{"compound": "monoclinic LaAlGeO₅", "space_group": "C2/c, No. 15", "method": "HSE", "calculated band gap Eg [eV]": 5.49}
{"compound": "orthorhombic LaNi₂Al", "space_group": "Pmmn, No. 59", "method": "r²SCAN", "modulus of the nickel nuclear quadrupole coupling e²Qq/h [MHz]": 27.9, "highest ν_NQR(Ni) [MHz]": 14.1, "EFG Vzz (Al) [×10²¹ V/m²]": 3.15, "asymmetry parameter η of the Al EFG tensor": 0.34, "modulus of the aluminum nuclear quadrupole coupling e²Qq/h [MHz]": 11.2, "highest ν_NQR(Al) [MHz]": 3.28}
{"compound": "tetragonal Ti₃CrCo₂", "space_group": "P4/mmm, No. 123", "method": "r²SCAN", "shortest Ti–Co bond length [angstrom]": 2.57, "shortest Ti–Cr bond length [angstrom]": 2.63}
{"compound": "Zr2TaNbGe2", "space_group": "Immm", "method": "r²SCAN", "remark": "metallic, and in good metals electrons carry most of the heat", "electronic thermal conductivity from the Wiedemann–Franz law at 300 K [W m⁻¹ K⁻¹]": 41, "K/μ": 2.13, "longitudinal sound velocity [km s⁻¹]": 5.30, "speed of sound (transverse waves) [km s⁻¹]": 2.85, "average speed of sound [km s⁻¹]": 3.18, "T_Debye [K]": 357, "lower limit of lattice thermal conductivity [W m⁻¹ K⁻¹]": 0.87}
{"compound": "tetragonal AgCu₂AsTe₄", "space_group": "I-42m, No. 121", "method": "r²SCAN+rVV10", "K/μ": 2.98, "longitudinal sound velocity [km s⁻¹]": 3.61, "speed of sound (transverse waves) [km s⁻¹]": 1.74, "average speed of sound [km s⁻¹]": 1.96, "T_Debye [K]": 193, "lower limit of lattice thermal conductivity [W m⁻¹ K⁻¹]": 0.43}
{"compound": "monoclinic CsAuPSeS₂", "space_group": "C2/m, No. 12", "method": "r²SCAN+rVV10", "DOS-weighted average of E − E_VBM over occupied Se 4p states [eV]": -1.54, "electron occupation of the 3p subshell per sulfur atom": 4.6, "DOS-weighted average of E − E_VBM over occupied S 3p states [eV]": -3.05}
{"compound": "Pb2NpS4", "space_group": "Pbam", "method": "r²SCAN+rVV10", "electron occupation of the 6s subshell per lead atom": 1.9, "DOS-weighted average of E − E_VBM over occupied Pb 6s states [eV]": -7.15, "electron occupation of the 6p subshell per lead atom": 1.5, "electron occupation of the 6d subshell per neptunium atom": 2.2, "electron occupation of the 5f subshell per neptunium atom": 3.9, "DOS-weighted average of E − E_VBM over occupied Np 5f states [eV]": -1.09}
{"compound": "monoclinic V₅Ru₆Ge", "space_group": "P2/m, No. 10", "method": "r²SCAN", "logarithmic volume derivative of the magnetic moment": 2.56, "bulk modulus [GPa]": 259}
{"compound": "monoclinic CuPd₂Te₄", "space_group": "C2/m, No. 12", "method": "r²SCAN", "average Bader volume of Cu [Å3]": 12.7, "average Bader volume of Pd [Å3]": 18.1, "average Bader volume of Te [Å3]": 28.2}
{"compound": "trigonal MgCdSnF₆", "space_group": "P312, No. 149", "method": "r²SCAN shifted to the HSE06 gap", "refractive index at 589 nm (E ⊥ c)": 1.68, "refractive index along the c axis at 589 nm": 1.67}
{"compound": "Nb3VMo8", "space_group": "Immm", "method": "r²SCAN", "spectral reflectance R(λ) at 450 nm [%]": 58, "spectral reflectance R(λ) at 550 nm [%]": 58, "spectral reflectance R(λ) at 633 nm [%]": 59, "spectral reflectance R(λ) at 650 nm [%]": 59}
{"compound": "hexagonal La₆RhIn₂", "space_group": "P-62m, No. 189", "method": "r²SCAN", "ħω_p [eV]": 1.65, "RMS Fermi velocity [×10⁵ m/s]": 1.75, "ρ0λ product [×10⁻¹⁶ Ω m²]": 34.3, "smallest principal plasma frequency [eV]": 1.17, "highest plasma frequency ωp in any direction [eV]": 2.34, "electrical resistivity times electron mean free path (ρ·λ) for transport along the best axis [×10⁻¹⁶ Ω m²]": 18.1}
{"compound": "tetragonal Ra₂MnNbO₆", "space_group": "I4/mmm, No. 139", "method": "r²SCAN+U", "in-plane electron effective mass m*ab [m_0]": 0.34}
{"compound": "La5Pd5Zn2", "space_group": "C2/m", "method": "r²SCAN", "perceptual lightness L*": 75, "CIE a*": 5, "b* value": 7, "chroma C*": 9}
{"compound": "orthorhombic Sr₂PtP₃", "space_group": "Fmmm, No. 69", "method": "r²SCAN", "shortest P–P bond length [angstrom]": 2.19, "shortest Pt–P bond length [angstrom]": 2.30, "shortest Sr–P bond length [angstrom]": 2.99}
{"compound": "monoclinic SnBr₄", "space_group": "P2₁/c, No. 14", "method": "r²SCAN+rVV10", "effective mass of holes at an angle of 9° to [101] [m_0]": 3.7, "hole effective mass along [010] [m_0]": 6.4, "effective mass of holes at an angle of 8° to [10−1] [m_0]": 9.7}
{"compound": "monoclinic Y₂Co₂Zn", "space_group": "C2/c, No. 15", "method": "r²SCAN", "largest magnetic moment from the spin density integrated over an atomic sphere [Bohr magnetons]": 1.12, "mean spin-splitting energy over the uppermost 1 eV of the occupied bands [eV]": 0.068, "mean spin-splitting energy over the first 1 eV of the unoccupied bands [eV]": 0.11, "highest degree of spin polarisation of an electric current [%]": 16, "energy change from the most favourable altermagnetic order to the most favourable competing order [meV per magnetic atom]": 1.3}
{"compound": "tetragonal ScVPt₆", "space_group": "P4/mmm, No. 123", "method": "r²SCAN", "EFG Vzz (Sc) [×10²¹ V/m²]": 0.21, "asymmetry parameter η of the Sc EFG tensor": 0.00, "modulus of the scandium nuclear quadrupole coupling e²Qq/h [MHz]": 1.13, "highest ν_NQR(Sc) [MHz]": 0.241, "EFG Vzz (V) [×10²¹ V/m²]": -3.07, "asymmetry parameter η of the V EFG tensor": 0.00}
{"compound": "orthorhombic Ta₃Nb₂B₆", "space_group": "Cmmm, No. 65", "method": "r²SCAN", "ħω_p [eV]": 5.15, "RMS Fermi velocity [×10⁵ m/s]": 6.50, "ρ0λ product [×10⁻¹⁶ Ω m²]": 12.7, "smallest principal plasma frequency [eV]": 4.90, "highest plasma frequency ωp in any direction [eV]": 5.42, "electrical resistivity times electron mean free path (ρ·λ) for transport along the best axis [×10⁻¹⁶ Ω m²]": 11.4}
{"compound": "orthorhombic MgPt₆Zn₅", "space_group": "Immm, No. 71", "method": "r²SCAN", "imaginary dielectric function ε2 (interband only) at 0.5 eV": 20, "imaginary dielectric function ε2 (interband only) at 0.75 eV": 12, "imaginary dielectric function ε2 (interband only) at 1 eV": 12, "imaginary dielectric function ε2 (interband only) at 1.25 eV": 14, "imaginary dielectric function ε2 (interband only) at 1.5 eV": 16, "imaginary dielectric function ε2 (interband only) at 2 eV": 14}
{"compound": "orthorhombic NiRu₅Ga₆", "space_group": "Immm, No. 71", "method": "r²SCAN", "orbital-resolved DOS at EF for Ni 3d (eV⁻¹ per Ni atom)": 0.43, "orbital-resolved DOS at EF for Ru 4d (eV⁻¹ per Ru atom)": 0.89, "orbital-resolved DOS at EF for Ga 4s (eV⁻¹ per Ga atom)": 0.007, "orbital-resolved DOS at EF for Ga 4p (eV⁻¹ per Ga atom)": 0.11}
{"compound": "monoclinic Zr₃In₇", "space_group": "C2/m, No. 12", "method": "r²SCAN", "imaginary dielectric function ε2 (interband only) at 3 eV": 19, "imaginary dielectric function ε2 (interband only) at 5 eV": 12}
{"compound": "tetragonal Ba₂Pt₃CuGe₄", "space_group": "P-4m2, No. 115", "method": "r²SCAN", "E_f [eV per atom]": -0.69}
{"compound": "orthorhombic Zr₂Rh₅Pt", "space_group": "Pbam, No. 55", "method": "r²SCAN", "real relative permittivity (n² − k²) at 633 nm": -2.4, "imaginary part of the relative permittivity at 633 nm": 17}
{"compound": "Rb2InI3", "space_group": "C2/m", "method": "r²SCAN+rVV10", "calculated minimum direct band gap with spin-orbit coupling [eV]": 3.11}
{"compound": "monoclinic YBSe₃", "space_group": "P2₁/c, No. 14", "method": "r²SCAN shifted to the HSE06 gap", "calculated excess of the optical onset over the energy gap [eV]": 0.19, "lowest photon energy with direct absorption coefficient α_dir ≥ 10 μm⁻¹ [eV]": 2.99, "direct contribution to the absorption coefficient at 589 nm [per μm]": 0.00, "ideal solar cell efficiency for a 0.5 μm thick absorber with direct absorption only [%]": 11.9}
{"compound": "tetragonal Mg₄HfAu₅", "space_group": "P4/mmm, No. 123", "method": "r²SCAN", "shortest Mg–Au bond length [angstrom]": 2.83, "shortest Hf–Au bond length [angstrom]": 2.92}
{"compound": "hexagonal Sr₅InAl₅", "space_group": "P-6m2, No. 187", "method": "r²SCAN", "E_f [eV per atom]": -0.34}
{"compound": "orthorhombic Sc₄AsS₃", "space_group": "Cmmm, No. 65", "method": "r²SCAN", "mean atoms-in-molecules (AIM) charge on Sc [e]": 1.65, "mean atoms-in-molecules (AIM) charge on As [e]": -1.80, "mean atoms-in-molecules (AIM) charge on S [e]": -1.59}
{"compound": "trigonal LaAgP₂Se₆", "space_group": "P-31c, No. 163", "method": "HSE", "calculated band gap Eg [eV]": 2.26}
{"compound": "HfPtCuGa", "space_group": "F-43m", "method": "r²SCAN", "reflection dip wavelength λ_dip [nm]": 410, "R at the reflectance dip [%]": 40}
{"compound": "orthorhombic WMoCo", "space_group": "Fddd, No. 70", "method": "r²SCAN", "small-sphere absorption in water over the 400–700 nm range [μm²/μm³]": 8.4, "small-sphere absorption in water over the 700–1350 nm range [μm²/μm³]": 3.0}